Calculations on an unsupported (110) film with a thickness of 0.67 nm, made of Rh [Fm-3m] (5 atomic layers, with 9.8 O atoms/nm² adsorbed in an ordered layer on the top face, 300 K, current along [1-10]) with r2SCAN meta-GGA (remark: not checked against measurements; magnetic here, unlike the bulk, perhaps spuriously; functionals differ widely on its moments) yield a ballistic conductance per unit width of 10.6 G₀/nm, a ballistic conductance per unit cross-sectional area of 1.22 ×10¹⁵ S/m², a (G_bal/A)/(G_bal/A)_bulk of 0.527, a conductivity normalised by its bulk value at the same constant τ of 0.346, a ratio of majority-spin to total ballistic conductance of 44 % and a ballistic conductance normalized to the clean-film value in the same crystallographic direction of 0.789.

Calculations on a free-standing (110) film of 7 cation layers cut from tetragonal (P42/nmc) Hf0.5Zr0.5O2 (indexed on a 3.6 × 3.6 × 5.2 Å cell, Hf and Zr in alternate planes, bare) with r2SCAN+rVV10 (remark: not checked against measurements; the film left that phase as it relaxed, and what it became depends on the search; the k-mesh can miss a band edge) yield a higher of the two faces' vacuum levels minus the valence band edge energy of 7.46 eV, an ionization potential (IP) at the face with the lower vacuum level of 7.36 eV, an electron affinity of the surface with the higher vacuum level of 3.35 eV, an EA (lower-vacuum-level face) of 3.25 eV and a calculated energy band gap (counting any surface states) of 4.11 eV.

Calculations on scission of surface-bound Ru(CO)4 into surface-bound Ru(CO)3 and CO on Ru(0001) predosed with H to 3.9 atoms/nm² (1.02 nm² cell) with harmonic transition-state theory on rev-vdW-DF2 (remark: this method missed its lab check on clean surfaces' barriers; a ligand is bound by another atom than usual; an adsorbed state may be short-lived; the search may have missed a lower arrangement of the layer; an earlier saddle may be higher; may be too fast, as any rise to the separated fragments isn't counted) yield a base-10 logarithm of the forward reaction rate constant in s⁻¹ at 200 °C of 10.2, a base-10 logarithm of the forward reaction rate constant in s⁻¹ at 300 °C of 10.9 and a base-10 logarithm of the forward reaction rate constant in s⁻¹ at 400 °C of 11.3.

Calculations on the reaction Ga (adatom) + Al (top layer) → Ga (top layer) + Al (adatom) (incorporation of an adatom) on clean AlN(10-10) surface (1.23 nm² cell) with ωB97M-V//r2SCAN+rVV10 (remark: not checked against measurements) yield an incorporation energy (negative if favorable) of 1.56 eV.